1. FeCuO₃ [R3̄], (0001)-oriented surface, 13.6 Å film: r²SCAN (remark: not the ground state) surface energy 0.6 J/m²
2. Ru2IrCo4 [R3m]: r²SCAN (remark: doubtful) energy of formation 0.1 eV per atom